GFN1-xTB (tight binding) predicts that SnPbSi2Ge4 in I-4 (+2% biaxial strain in the (001) plane, other dimensions held) has a strain energy of 8.990 meV atom⁻¹ and a mean in-plane stress (negative in compression) of 2.649 GPa.
SevenNet-l3i5 (machine-learned potential) gives ordered Ge$_{0.5}$Si$_{2.5}$N$_{4}$ in I-4 (uniaxially strained by -1.5% along [110]) a strain energy of 2.515 meV atom⁻¹ and a uniaxial stress (+ tensile, − compressive) of -5.368 GPa.
PET-OMAD-S (machine-learned potential) predicts that ordered In$_{1.5}$Ga$_{0.5}$O$_{3}$ in R3 (-3% biaxial strain in (0001), no Poisson relaxation) has a strain energy of 32.07 meV atom⁻¹ and a mean in-plane stress (negative in compression) of -15.38 GPa.
PET-OMat-S (machine-learned potential) gives rutile-type silica (strained +2.25% in shear between [110] and [001]) a strain energy of 2.924 meV atom⁻¹ and a shear stress τ of 5.159 GPa.